First-principles data

Compound	Symmetry	System	Functional	Remark	EA [eV]	expt.
ordered InAs₀.₇₅P₀.₂₅(001) surface	Pmm2	In termination above AsP, from the bulk band edges	DFT-HSE06	-	3.98	-
gallium dibromide(101) surface	Pnna	Ga termination above Br, from the bulk band edges	DFT-HSE06	-	2.99	-
Hf₂NiRuSb₂(110) surface	I4̄2d	Hf₂NiRuSb₂ termination above Hf₂NiRuSb₂, from the bulk band edges	DFT-HSE06	-	3.46	-
aluminum vanadate(100) surface	C2/m	O termination above V, from the bulk band edges	DFT-HSE06	-	6.56	-
CuHg2AlSe4	I-4	(102) surface, ending in Se over CuHg2AlSe2, from the bulk band edges	DFT-HSE06	-	4.90	-
hexagonal holmium hydroxide(101̄0) surface	-	O termination above 2 H, from the bulk band edges	DFT-r2SCAN	4f levels left out	1.41	-
plutonium trichloride(101̄0) surface	P6₃/m	Cl termination above Cl and Pu, from the bulk band edges	DFT-r2SCAN	-	5.52	-
molybdenum trioxide(010) surface	Cmcm	O termination above Mo, from the bulk band edges	r2SCAN+rVV10	-	8.00	MoO3 (Pnma): electron affinity = 6.4 eV
Cl₂Co₃O₁₀Se₄(010) surface	C2/m	3 O termination above Co, from the bulk band edges	r2SCAN+U	-	3.64	-
ordered Sn₀.₅Si₀.₅F₃(111) surface	Fm3̄m	half a layer of Sn termination above 3 F, from the bulk band edges	DFT-HSE06	-	1.90	-
cobalt dioxide(001) surface	C2/m	O termination above Co, from the bulk band edges	DFT-HSE06	-	7.04	-
LaTiSbO6	P-31c	(10-10) surface, ending in half a plane of La2O4 over TiSb, from the bulk band edges	DFT-HSE06	-	2.84	-
C-type erbium disilicate(110) surface	-	2 O termination above Er, from the bulk band edges	DFT-HSE06	4f levels left out	1.50	-
AlO₈TiW₂(100) surface	P1̄	4 O termination above AlTiW₂, from the bulk band edges	r2SCAN+U	-	4.09	-
Li8TaNb7O24	R3	(10-10) surface, ending in 4 O over Li4Nb4O4, from the bulk band edges	DFT-r2SCAN	-	4.31	-
barium metatantalate(110) surface	Pbam	half a layer of Ba termination above O, from the bulk band edges	DFT-HSE06	-	0.93	-